First-principles data

Q: What does r2SCAN+rVV10 with HSE06 band edges give for the point defect V_{P} in monoclinic Ba₃In₂P₄ (barium indium phosphide) (C2/c) (on the 8f position with (x, y, z) = (0.16, 0.09, 0.57))?
A: The E(-/0) - E_VBM is 1.05 eV and the E_CBM - E(-/0) is 0.77 eV.

Task: estimate the HSE06 result for the (C_{Si}–C_{Si}) defect complex in silicon (remark: shallow levels aren't counted).
Answer: maximum stable charge 0 e and lowest stable q -2 e

Task: estimate the DD-RSH-CAM result for the point defect F_{Se} in orthorhombic tetraindium triselenide (Pnnm) (4g (0.34, 0.42, 0)).
Answer: E(0/+) - E_VBM 0.59 eV and E_CBM - E(0/+) 0.00 eV

Q: What does r2SCAN give for a (101) slab of tetragonal LaRu₂Al₂B (lanthanum ruthenium aluminum boride) (P4/mmm) (outermost layer RuB, subsurface Al)?
A: The E_vac − EF is 4.5 eV.